Computed values

Crystal & Space group & System & Theory & Remark & Result \\
\hline
XeF2/Ge(100)-(2×1)-Cl (one Cl bonded to each dimer atom) & - & coverage 0.78 per nm², reacted: split into Xe (unbound) and 2 × F (on Ge), 2 Xe-F bonds opened & rev-vdW-DF2//r2SCAN+rVV10 & not checked against measurements; other products may be lower & reaction energy for chemisorption from the gas, with reaction at the surface (negative = exothermic) -4.62 eV \\
methyl-terminated amorphous SiO2 with residual OH (2.8 Si-CH3 and 1.4 OH per nm²), a model of SiOCH & - & reaction O-H* + MoOF4 → O-MoF4(OH)*, slab cell with a surface area of 1.45 nm² & optB88-vdW//r2SCAN+rVV10 & not checked against measurements; one patch of a glass that a learned potential made; the slab may have a lower form & ΔE_rxn (separated reactants → adsorbed products) -0.39 eV \\
the reaction C2H5* → CH3* + CH2* on Ni(111) & - & - & harmonic transition-state theory on RPBE//rev-vdW-DF2 & - & log10(k_f/s⁻¹) at 200 °C 2.9; log10(k_f/s⁻¹) at 300 °C 4.7; log10(k_f/s⁻¹) at 400 °C 6.1; log₁₀(k_−1/s⁻¹), reverse step, per site with θ = 1 for each reacting adsorbate, T = 300 °C 6.3 \\
low-density a-InGaZnO4 (ρ = 4.75 g/cm³) & - & In atom (neighbours O at 2.06, 2.14, 2.14, 2.17 and 2.26 Å; nearest metal Zn at 3.20 Å; 5.04 Å from the defect) at an O vacancy (charge +1; the missing O was bonded to 1 In, 1 Ga and 1 Zn; nearest metals In at 1.7 Å, Zn at 1.9 Å, Ga at 2.7 Å, Zn at 2.9 Å and Zn at 3.6 Å) & DFT (r2SCAN) & a learned potential made the glass; this form is never the stable one in HSE06 & local s spin magnetization inside the PAW sphere 0.005 electrons; p component of the local spin magnetization in the PAW sphere 0.003 electrons; atomic d spin population ρ_d within the PAW radius 0.001 electrons \\
Si & - & Si interstitial (Si(i)), charge +1, spin 1/2, about C3v symmetry, nucleus: Si with 5 Si at 2.35 to 2.47 Å, 2.41 Å from the atom with the most spin, mean of 3 alike & PBEsol on HSE06 geometries & this charge is never the stable one; the isotropic part lacks core polarization & Fermi-contact hyperfine coupling a for silicon-29 -34.6 MHz; ²⁹Si dipolar hyperfine coupling T (A∥ = a_iso + 2T) -2.66 MHz \\
gaseous W(NtBu) & - & name: (tert-butylimido)tungsten & PBE0-D3(BJ)//ωB97X-D3(BJ) & the singlet is spin-contaminated, so the true gap is probably about twice this & S–T gap E_singlet − E_triplet (without ZPVE) 0.32 eV \\
antiparallel bilayer of GaSe-type AlTe on InSe in AbbA AccA stacking & - & stacking sequence read from the bottom up, capital letters denote anions, lattice-matched by strain & rev-vdW-DF2 & not checked against measurements & potential step ΔV (upper minus lower vacuum) 121.8 mV \\
the gas-phase dissociative electron attachment e⁻ + FeF3 → FeF2 + F⁻ & - & - & CCSD(T)//ωB97X-D3(BJ) & not checked against measurements & thermochemical threshold E_th(0 K) 0.39 eV \\
MnP-type NiSi & Pnma & - & RPBE & not checked against measurements & squared Drude plasma frequency (ħω_p)² along a 31.3 eV²; squared Drude plasma frequency (ħω_p)² along b 28.3 eV²; squared Drude plasma frequency (ħω_p)² along c 22.1 eV² \\
0.25 ML O(hcp)/Ru(0001)-(2×2) & - & surface Ru atom (bonded to O and 9 Ru, and to Ga of the adsorbate; 1.1 Å below the adsorbate-free surface's top heavy atom; one of 3 alike) beside reacted GaEt3 (split into C4H10Ga (on Ru) and C2H5 (on Ru)), areal coverage of 0.99 per square nanometer & PBEsol ΔSCF on r2SCAN+rVV10 geometries & its lab check passed, but had no case like this; other products may be lower & ruthenium 3d5/2 electron binding energy below the Fermi level after calibration against a single experimental peak 280.05 eV; XPS chemical shift of Ru 3d5/2 from the substrate component 0.05 eV \\
amorphous Si3N4 with 4.3 NH2 and 4.3 NH per nm² & - & dicarbonyl(cyclopentadienyl)(ethyl)ruthenium adsorbed on a full inhibitor layer of acetylacetone (enol) (bound by Hacac + NH2* → C5H7O2* + NH3; 3.4 per nm²), less one molecule per cell,, 1.16 nm² cell, gas at 10 Pa & transition-state theory on r2SCAN+rVV10 & not checked against measurements; one patch of a glass that a learned potential made; the slab has a lower form; with estimated vibrations & common logarithm of the fraction of sites occupied by the intact molecule at equilibrium at 250 °C, disregarding reactions -6.7 \\
S in place of one Cu atom 2.5 Å below the Cu(110) surface & - & - & rev-vdW-DF2 & this method missed its lab check on pure metals & reaction energy for substituting S for Cu, consuming H2S(g) and releasing H2(g) and Cu(s) 0.51 eV; energy of the impurity at this site relative to the same kind of site 3.7 Å deep (negative means more stable here) -0.05 eV \\
gas-phase fragmentation of the SnCl3(NiPr2)⁻ anion to Cl⁻ and neutral SnCl2(NiPr2) & - & - & ωB97M-V//ωB97X-D3(BJ) & not checked against measurements & dissociation energy at 0 K 1.67 eV \\
bare monoclinic HfO2(-111) & - & Mo atom (in F5Mo; bonded to 5 F, and to 2 O of the surface) of the adsorbed product of the step MoF6 → MoF5* + F*, coverage 0.76 per nm² & r2SCAN+rVV10 & the product may have lower forms & d_min(Mo–F) 1.84 Å; largest bond length d(Mo–F) 2.09 Å; length of the shortest bond from molybdenum to surface oxygen 1.65 Å; longest adsorbate–surface Mo–O bond 2.27 Å; vertical distance above the highest heavy atom of the adsorbate-free surface 1.6 Å \\
C2H5 adsorbed on Si-terminated IrSi(011) (axes b < a < c) & - & - & optB88-vdW//rev-vdW-DF2 & the same calculation in rev-vdW-DF2 missed its lab check & ΔE_form (ref. CH4(g) and H2(g)) 0.35 eV \\
sinoite (N2OSi2) & - & Si-site Zn (ZnSi), charge -1, spin 1/2, about C1 symmetry, nucleus: Zn with 1 O at 1.85 Å and 3 N at 1.91 to 2.03 Å, part of the defect, 2.03 Å from the atom with the most spin & DD-PBE0 on HSE06 geometries & the isotropic part lacks core polarization & a_iso(⁶⁷Zn) -14.8 MHz; ⁶⁷Zn anisotropic hyperfine constant b (A∥ = a + 2b) -2.55 MHz \\
Mo(110) (clean surface) & - & reaction C6H6 → C6H5* + H* (by C-H scission), in-plane cell area 1.12 nm², pressure of the gas 10 Pa & transition-state theory on r2SCAN+rVV10 & this method missed its lab check on sticking probabilities & Arrhenius parameter E_a for the rate constant from the adsorbed state at 250 °C 0.80 eV; log10 of the prefactor of the reaction from the adsorbed state in s⁻¹ at 250 °C 13.4; lg(k/s⁻¹) for the reaction starting from the adsorbed state, 250 °C 5.7; log10(k_−1/s⁻¹) for the reverse step at 250 °C 4.7; log10 of the reaction probability per surface collision at 250 °C 0.0 \\
amorphous mixed oxide of indium, gallium and zinc in the atomic proportions 3:1:2 & - & O atom (bonded to 1 In and 3 Zn; 3.20 Å from the defect) at interstitial H (charge -1; as a hydroxyl; nearest metals Zn at 2.5 Å, Ga at 2.9 Å, In at 2.9 Å, Ga at 2.9 Å and In at 3.0 Å) & DFT (r2SCAN) & such values missed their lab check; a learned potential made the glass; it may ionize in a larger cell; metals trap two of the electrons, and in HSE06 such forms are almost never as stable as charge +1 & electric quadrupole coupling constant C_Q of the O-17 nucleus 2.96 MHz; EFG asymmetry parameter η 0.41 \\
Sn substituting for Ru at the Σ5 (310)[001] symmetric tilt grain boundary in CsCl-type RuAl & - & 3.55 solute atoms per nm² & LAK + Landauer transport & the same calculation in r2SCAN missed its lab check on pure metals' clean boundaries; may not be converged & increase in resistance-area product over the clean boundary 0.14 fΩ m²; specific resistance 2.71 fΩ m²; mean electron reflectivity 77.9 %; specific Landauer conductance (per unit area) 0.2879 ×10¹⁵ S/m² \\
Os & P63/mmc, hexagonal & tin on an osmium site at an I2-type (0001) stacking fault & RPBE on r2SCAN geometries & not checked against measurements; the reference site may not be converged & segregation energy at the site closest to the fault plane (negative = bound) -0.945 eV \\
antiperovskite CInLa3 & - & cell and coordinates from the r²SCAN meta-GGA & hybrid DFT (HSE06) & - & product of bulk resistivity and electron mean free path, ρ₀λ, for constant mean free path 52.7 ×10⁻¹⁶ Ω m² \\
atomic Sc adsorbed on Al/Sc-terminated Al3Sc(111) & - & - & rev-vdW-DF2 & - & q_Bader(ads) 0.86 e; ΔΦ upon adsorption (1 adsorbate per 1.16 nm²) -0.81 eV; highest-frequency harmonic mode of the adsorbate 213 cm⁻¹ \\
bixbyite In2O3 & - & In-site Ca (CaIn), charge 0, spin 1/2, on the In site with 6 O at a mean 2.18 Å, about C1 symmetry, nucleus: O with 4 In at 2.13 to 2.29 Å, 2.73 Å from the atom with the most spin & hybrid DFT (HSE06) & a lower, rearranged state exists & ¹⁷O principal hyperfine coupling constant (smallest in magnitude) 3.89 MHz; ¹⁷O principal hyperfine coupling constant (middle by magnitude) 4.20 MHz; principal component of A(¹⁷O) with the largest absolute value -43.3 MHz; core-polarization contribution to the ¹⁷O isotropic hyperfine coupling constant 13.7 MHz \\
wurtzite GaN co-doped with Ca (8.33% of cation sites) and Ti (8.33% of cation sites) & - & single-domain, fully relaxed Ga40Ca4Ti4N48 supercell, one special quasi-random structure & DFT (r2SCAN) & the same calculation in r2SCAN+rVV10 missed its lab check & d33 piezoelectric coefficient 4.9 pm/V; d31 piezoelectric coefficient -1.9 pm/V; d15 piezoelectric coefficient -3.3 pm/V; piezoelectric strain coefficient d33,f of a laterally clamped film, along c 3.60 pm/V \\
ZrO2 in the antipolar Pbca structure, dual-substituted on the cation sublattice with 12.5% Ga and 12.5% Nb & - & cell and ions relaxed to zero stress, single Zr24Ga4Nb4O64 SQS cell & DFT-PBEsol & not checked against measurements & short lattice constant of the pseudocubic cell 4.970 Å; middle pseudocubic lattice parameter 5.030 Å; longest edge of the pseudocubic cell 5.195 Å \\
substrate-free Hf0.5Zr0.5O2 film 8 cation layers thick, cut parallel to the (110) plane of the tetragonal P42/nmc crystal & - & pristine surface, alternating planes of hafnium and zirconium, indexed using lattice parameters 3.6, 3.6 and 5.2 Å & r2SCAN+rVV10 & not checked against measurements; it may have no barrier to the lower form; only metastable & out-of-plane distance between metal-ion layers 1 and 2, numbered from each free surface and averaged over the two 2.657 Å; out-of-plane distance between metal-ion layers 2 and 3, numbered from each free surface and averaged over the two 2.579 Å; out-of-plane distance between metal-ion layers 3 and 4, numbered from each free surface and averaged over the two 2.569 Å; out-of-plane distance between metal-ion layers 4 and 5, numbered from each free surface and averaged over the two 2.547 Å \\
amorphous mixed oxide of indium, gallium and zinc in the atomic proportions 1:1:2 & - & Zn atom (bonded to 4 O at 1.94 to 2.16 Å), defect-free, melt-quenched sample 4 & DFT (r2SCAN) & such values missed their lab check; a learned potential made the glass & C_Q(⁶⁷Zn) 22.0 MHz; EFG asymmetry parameter η 0.15 \\
vacancy–impurity complex In_B–V_N in 2D h-BN (free-standing monolayer) & - & - & r2SCAN+rVV10 & depends on the cell's size; not checked against measurements & formation energy when neutral (from solid In, α-B and N2 gas) 9.62 eV \\
gas-phase reaction GaMe2Cl + HF → GaMeFCl + CH4 & - & - & ωB97M-V//PBE0-D3(BJ) & - & reaction enthalpy at 298 K -94.0 kJ/mol; reaction Gibbs free energy at 298 K and 1 bar -95 kJ/mol; reaction Gibbs free energy at 500 K and 1 bar -95 kJ/mol; reaction Gibbs free energy at 700 K and 1 bar -96 kJ/mol \\
transition state for the gas-phase protolysis reaction RuOF4 + N2H4 → RuO(NH2NH)F3 + HF & - & singlet reaction channel & ωB97X-D3(BJ) & - & Ru-F distance (breaking bond) 2.19 Å; Ru–F Mayer BO (bond being broken) 0.42; H-N distance (breaking bond) 1.25 Å; H–N Mayer BO (bond being broken) 0.48; incipient Ru–N bond distance 2.03 Å; Mayer bond order between the bond-forming Ru and N atoms 0.91 \\
gaseous GeMe3(O2CH) & - & name: (formato)trimethylgermane & binary-encounter-Bethe (BEB) theory on Hartree-Fock orbitals with an ωB97M-V threshold & not checked against measurements & k_iz (Maxwellian, T_e = 2 eV) 2.1e-16 m³/s; k_iz (Maxwellian, T_e = 3 eV) 2.1e-15 m³/s; k_iz (Maxwellian, T_e = 5 eV) 1.6e-14 m³/s; k_iz (Maxwellian, T_e = 10 eV) 9.7e-14 m³/s \\
one N2 molecule on free-standing monolayer 1H-MoS2 with one S vacancy in the upper face & - & chemisorbed & RPBE-D3(0) on r2SCAN+rVV10 geometries & one such state, which may not be the lowest & net spin magnetisation 2 μB \\